Simulation summary

In-Ga-O in the amorphous phase (In:Ga at. ratio 1:5), O atom (bonded to 3 Ga; 3.88 Å from the defect) at interstitial H (charge +1; as a hydroxyl; nearest metals Ga at 2.3 Å, Ga at 2.6 Å, Ga at 2.8 Å, Ga at 2.8 Å and Ga at 2.8 Å) | DFT-r2SCAN (remark: such values missed their lab check; a learned potential made the glass) | C_Q(¹⁷O) 6.00 MHz | EFG asymmetry parameter η 0.47
In-Zn-O in the amorphous phase (In:Zn at. ratio 5:1), O atom (bonded to 4 In at 2.18 to 2.31 Å), defect-free, quenched sample 4 | HSE06 on r²SCAN geometries (remark: such values missed their lab check; a learned potential made the glass) | C_Q(¹⁷O) -1.05 MHz
hydroxylated (001) face of anatase-phase TiO2 bearing 4.7 terminal OH groups per square nanometer, C atom (bonded to 3 H and C) of intact adsorbed EtOH, coverage 0.78 per nm² | PBEsol ΔSCF on r²SCAN+rVV10 geometries (remark: not checked against measurements; the real surface's full reconstruction is left out) | C 1s core-level shift relative to C bonded to 3 H and C in gas-phase EtOH -0.34 eV
hydroxylated α-cristobalite SiO2(101) (single silanols, 4.9 OH/nm²), loss peak (mostly the C-H stretch of CH bonded to two C and Ru) in the infrared difference spectrum (after less before, reacting groups only, field normal to the surface, 20 cm-1 line width) of the step O-Ru(EtCp)* + N2H4 → O-Ru(NHNH2)* + EtCpH (earlier: Ru(EtCp)(dmpd) binds at O-H and loses dmpd as Hdmpd; dmpd = 2,4-dimethylpentadienyl), 1.6 nm² cell | r²SCAN+rVV10 (remark: not checked against measurements; the product may have lower forms) | infrared (IR) absorption intensity lost per simulation cell, as for one line of the same height 2.4 km/mol
scandium trialuminide (Pm-3m), Os diffusion by exchange with a vacancy, on Al's site, paired with a vacancy of Al, rich limits set by the pure elements or spontaneous vacancies, ignoring other compounds | PBEsol on r²SCAN geometries (remark: the same calculation in r2SCAN missed its lab check; diffusion in real samples may be far faster) | activation energy for diffusion including vacancy formation in the aluminum-rich limit 3.87 eV | activation energy for diffusion including vacancy formation in the scandium-rich limit 3.24 eV
the transition state of the gas-phase silylation NiCl2 + Si2Cl6 → Ni(SiCl3)Cl + SiCl4, singlet path | ωB97X-D3(BJ) (remark: spin-contaminated) | Ni···Cl separation in the bond undergoing cleavage 2.14 angstrom | MBO(Ni–Cl) for the breaking bond 0.96 | d(Si–Si) of the breaking bond 2.62 angstrom | Mayer bond order (MBO) of the Si–Si bond being broken 0.49 | r_Ni–Si (forming bond) 2.36 angstrom | Mayer bond order of the incipient Ni···Si bond 0.45
alpha-alumina (R-3c), substitutional Re impurity at the Al site, in its lowest form at each charge | DFT-r2SCAN (remark: not checked against measurements) | relaxation volume in charge state 0 8.7 Å3
amorphous In-Ga-Zn oxide (In:Ga:Zn = 1:3:6), O atom (bonded to 1 In and 2 Ga; 3.00 Å from the defect) at an O vacancy with one H 2.9 Å away (charge -1; as H on metal; the missing O was bonded to 1 Ga and 2 Zn; the metals nearest to the vacant site are Ga at 1.5 Å, Zn at 1.7 Å, Zn at 1.8 Å, Zn at 2.7 Å and Ga at 3.3 Å) | DFT-r2SCAN (remark: such values missed their lab check; a learned potential made the glass; metals trap two of the electrons, and in HSE06 such forms are almost never as stable as charge +1) | C_Q(¹⁷O) 4.99 MHz | EFG asymmetry parameter η 0.31
Ga-Zn-O in the amorphous phase (Ga:Zn at. ratio 2:1), Zn atom (neighbours O at 1.94, 1.97, 1.97 and 2.34 Å; nearest metal Ga at 2.98 Å; 3.84 Å from the defect) at an O vacancy (charge +1; the missing O was bonded to 2 Ga and 1 Zn; nearest metals Ga at 1.7 Å, Zn at 2.3 Å, Ga at 3.1 Å, Ga at 3.3 Å and Ga at 3.4 Å) | HSE06 on r²SCAN geometries (remark: not checked against measurements; a learned potential made the glass; it may ionize in a larger cell; the isotropic part lacks core polarization; this form is never the stable one in HSE06) | a_iso(⁶⁷Zn) 20.9 MHz | principal ⁶⁷Zn HFCC (smallest in magnitude) 20.1 MHz | ⁶⁷Zn hyperfine coupling Ayy (intermediate-magnitude principal value) 20.6 MHz | largest-magnitude ⁶⁷Zn A-tensor principal component 22.1 MHz
surface step AlH3(N(CH3)3)* → H* + AlH2(N(CH3)3)* on Cl-precovered Ir(111) (6.8 Cl per nm²), 1.03 nm² cell | rev-vdW-DF2 (remark: this method missed its lab check on clean surfaces' barriers; the saddle has no imaginary mode on a rigid slab) | ETS relative to the gas-phase reactant -4.59 eV
4H-silicon carbide (P6_3mc), substitutional O impurity at the C site paired with a Si-on-C antisite defect, 4H polytype, charge +1, spin 1/2, on the hexagonal site of C and the quasi-cubic site of C, about Cs symmetry, nucleus: C with 4 Si at 1.87 to 1.88 Å, 1.87 Å from the atom with the most spin | DD-PBE0 on HSE06 geometries (remark: this charge is never the stable one) | carbon-13 contact hyperfine coupling 8.53 MHz | ¹³C anisotropic hyperfine parameter b (A∥ = a + 2b) 3.66 MHz | Voronoi spin population of the atom 0.042 electrons
SiHCl2* on Co/Si-terminated CoSi(100) bearing 0.6 pre-adsorbed 1,4-diisopropyl-1,4-diazabutadiene (iPr-dad) molecules per nm², 1.56 nm² cell, iPr-dad: 1,4-diisopropyl-1,4-diazabutadiene | rev-vdW-DF2 | shortest interfacial Si–Co bond, adsorbate Si to surface Co 2.23 angstrom | shortest bond from adsorbate Si to surface Si 2.63 angstrom | shortest interfacial H–Co bond, adsorbate H to surface Co 1.57 angstrom | shortest interfacial Cl–Co bond, adsorbate Cl to surface Co 2.48 angstrom | longest Cl-Si bond length in the adsorbate 2.23 angstrom | d_Si–H of the adsorbed species 1.82 angstrom
monoclinic ZrO2 (P21/c), Ag on Zr's site, charge -2, spin 1/2, about C1 symmetry, nucleus: O with 2 Zr at 1.97 to 2.09 Å and 1 Ag at 2.08 Å, 2.08 Å from the atom with the most spin | r²SCAN on HSE06 geometries | eQV_zz/h at the ¹⁷O nucleus -3.06 MHz | Voronoi spin population of the atom 0.109 electrons
In-Zn-O in the amorphous phase (In:Zn at. ratio 1:1), Zn atom (bonded to 4 O; 3.05 Å from the defect) at an O vacancy (charge +2; the missing O was bonded to 1 In and 3 Zn; nearest metals In at 1.9 Å, Zn at 2.2 Å, Zn at 2.6 Å, Zn at 3.0 Å and Zn at 3.3 Å) | DFT-r2SCAN (remark: such values missed their lab check; a learned potential made the glass; includes a lasting rearrangement of the glass) | electric quadrupole interaction constant C_Q(⁶⁷Zn) 50.7 MHz | EFG asymmetry parameter η 0.08
diamond cubic silicon, substitutional Au impurity paired with a substitutional Sb impurity, charge +1, spin 1/2, about Cs symmetry, nucleus: Si with 3 Si at 2.31 to 2.40 Å and 1 Au at 2.41 Å, 4.02 Å from the atom with the most spin, mean of 2 alike | r²SCAN on HSE06 geometries (remark: the ground state is unsure; the isotropic part lacks core polarization) | Fermi-contact hyperfine coupling a for silicon-29 -13.4 MHz | axial spin-dipolar term b of the ²⁹Si A-tensor (A∥ = a_iso + 2b) -6.37 MHz
In-Ga-Zn oxide (amorphous, 2:1:2 metal atomic ratio), O atom (bonded to 2 In and 2 Zn; 2.63 Å from the defect) at an O vacancy holding two H (charge 0; as two H on metals; the missing O was bonded to 2 In and 1 Zn; nearest metals Zn at 2.0 Å, In at 2.1 Å, Zn at 2.9 Å, In at 3.1 Å and Zn at 3.4 Å) | HSE06 on r²SCAN geometries (remark: such values missed their lab check; a learned potential made the glass; includes a lasting rearrangement of the glass) | C_Q(¹⁷O) 1.53 MHz
CrF3(01-12) at its fivefold site, reaction Cr* + 3 F* → Cr vacancy + CrF3(g) at a top Cr atom (originally bonded to 5 F), 1.27 nm² cell | RPBE//r²SCAN+rVV10 (remark: not checked against measurements; includes a rearrangement of the surface) | etch product desorption energy 3.04 eV
amorphous In-Ga-Zn oxide (In:Ga:Zn = 1:1:2), In atom (with a share of the trapped electrons; neighbours O at 2.17, 2.19, 2.25, 2.43 and 2.57 Å; nearest metal Zn at 2.69 Å; 1.89 Å from the defect) at an O vacancy (charge 0; the missing O was bonded to 2 In and 2 Zn; nearest metals Zn at 1.6 Å, In at 1.9 Å, In at 2.4 Å, Zn at 2.6 Å and Ga at 3.3 Å) | DFT-r2SCAN (remark: not checked against measurements; a learned potential made the glass; with the core hole its sign may differ) | ΔEB(In 1s, initial state) with respect to the pristine-film In average 0.47 eV | initial-state In 1s core-level binding energy shift relative to the same atom in the defect-free structure 0.30 eV
Ru(C5H4C2H5)2 adsorbed on a bare Ta(110) slab, coverage 0.81 per nm², intact | r²SCAN+rVV10 (remark: partly dissociated, with a bond stretched by over 18%; at best metastable, as a reacted form is lower in r2SCAN+rVV10) | substrate deformation energy E_def,sub 0.54 eV | molecular deformation energy on adsorption 8.65 eV | interaction energy of the deformed adsorbate and surface -13.50 eV
gas-phase dissociative electron attachment e⁻ + AsMe2Ph → AsMePh⁻ + CH3 | CCSD(T)//ωB97X-D3(BJ) (remark: not checked against measurements) | 0 K thermochemical threshold energy 1.40 eV
isolated slab of 6 cation layers cleaved from bulk rutile GeO2 (P42/mnm) along the (110) plane, 2×1 cell, bare, doped with 1 Si for Ge per 36 Å² cell, dopants in the second cation layer | LDA on r²SCAN+rVV10 geometries (remark: the same calculation in r2SCAN+rVV10 missed its lab check) | E_seg(Si) relative to a mid-film site (negative means segregation is preferred) -0.040 eV per Si
V_O + S near the interface of a-La2O3 on a-SiO2, 1.8 Å into the amorphous La2O3 from interface 1 | DFT-HSE06 (remark: one site in one model; one charge is only metastable; the glass itself may hold the carrier; the defect moves or rebonds away from this site; includes a wider rearrangement of the stack; its depth differs with its charge; this method missed its lab check) | defect level (0/-1) above EV of a-La2O3 5.06 eV
amorphous InGaZnO4 with a surface OH density of 6.9 nm⁻², band of the O-H stretch of OH bonded to Ga (one mode per cell) at the reacting site before the step O-H* + O-Si(SiCl3)Cl2* → (O)2Si(SiCl3)Cl* + HCl (earlier: Si2Cl6 binds at O-H and loses Cl as HCl; SiCl3 = trichlorosilyl), 1.2 nm² cell | rev-vdW-DF2 (remark: such values missed their lab check in r2SCAN+rVV10; one small patch, and a learned potential made the glass) | harmonic frequency ω 3660 cm^-1
bare θ-TaN(0001), ending in Ta, ordered monolayer of the carboxylic acid C9H18O2 (R-COOH → RCOO* + ½ H2, R = octyl), 4.48 molecules per nm², 1 per cell | rev-vdW-DF2 (remark: this kind of calculation missed its lab check; such tilts were far too large; a carboxylate has bent over, and binds through its carbon too) | inclination of the molecular tails to the surface normal 41 deg